Q: What does r²SCAN+rVV10 give for an unsupported 5-cation-layer (111) slab cleaved from ferroelectric o-Hf0.5Zr0.5O2 (Pca21) (polar axis along c, alternating Hf and Zr planes, clean surfaces) (remark: not checked against measurements)?
A: The effective coordination number in cation layer 1 (counted from the polarization's positive face) is 5.6, the effective coordination number in cation layer 2 (counted from the polarization's positive face) is 6.6, the effective coordination number in cation layer 3 (counted from the polarization's positive face) is 6.6, the effective coordination number in cation layer 4 (counted from the polarization's positive face) is 6.6 and the effective coordination number in cation layer 5 (counted from the polarization's positive face) is 5.7.

Q: What does r²SCAN+rVV10 give for a free-standing (100) film of 6 cation layers cut from monoclinic (P21/c) ZrO2 (at +3% biaxial strain, bare) (remark: not checked against measurements)?
A: The effective coordination number in cation layer 1 (counted from the surface, mean of both faces) is 4.9, the effective coordination number in cation layer 2 (counted from the surface, mean of both faces) is 6.5 and the effective coordination number in cation layer 3 (counted from the surface, mean of both faces) is 6.5.

Task: estimate the r²SCAN+rVV10 result for an isolated slab with 5 metal-atom layers built from bulk non-polar Pbcn HfO2 in the (111) orientation (reference cell for hkl: 4.9 × 5.7 × 5.2 Å, adsorbate loading per face: 2 H2O per 48 Å²) (remark: not checked against measurements).
Answer: effective coordination number in cation layer 1 (counted from the surface, mean of both faces) 5.5, effective coordination number in cation layer 2 (counted from the surface, mean of both faces) 5.9 and effective coordination number in cation layer 3 (counted from the surface, mean of both faces) 5.9